Q: What does r2SCAN give for Al on Cd's site at the Te core of the 30° Shockley partial in CdTe (F-43m) (Burgers vector 1/6⟨112⟩, line along ⟨110⟩, glide plane (111), lowest core structure found, one defect per 18.5 Å of line)?
A: The d_NN(Al) at the dislocation core, q = +1 is 2.59 angstrom, the net atomic charge of Al at the dislocation core from Löwdin population analysis, charge state +1 is 0.23 e, the distance of the lowest-energy site from the dislocation core centre, charge state +1 is 3.7 angstrom and the percentage excess in Voronoi volume, in the pristine core, at its preferred site in charge state +1 is -1.9 %.